First-principles data

Compound, Case, Theory, Substitutional energy [eV]
InAs (indium arsenide), "As-site Si, 1 in 16", r2SCAN, 1.68